[r2SCAN] hexagonal Zr5AgSn3 (P6_3/mcm, No. 193): calculated density = 7.802 g/cm^3, avg. NN distance rNN = 2.931 Å, a = 8.732 Å, c lattice constant = 5.931 Å, mean Ag-site bond distance (CN = 8) = 2.911 Å
[rev-vdW-DF2] rhombohedral InPbSe (R-3m, No. 166): calculated density = 6.638 g/cm^3, avg. NN distance rNN = 2.808 Å, a = 4.250 Å, c lattice constant = 38.47 Å, mean Se-site bond distance (CN = 3) = 2.721 Å
[PBE] FeI3O9 (P63) (remark: not the ground state): calculated density = 4.722 g/cm^3, avg. NN distance rNN = 1.852 Å, a = 9.335 Å, c lattice constant = 5.410 Å, mean Fe-site bond distance (CN = 6) = 2.033 Å; vs experiment: FeI3O9 (phase not stated): density 4.8 g/cm³ (293 K)
[PBE+D3(BJ)] monoclinic NbPtSe4 (C2/m, No. 12): calculated density = 7.834 g/cm^3, avg. NN distance rNN = 2.558 Å, a = 12.96 Å, length of lattice vector b = 3.607 Å, c lattice constant = 6.229 Å, cell angle beta (conventional cell) = 118.5 °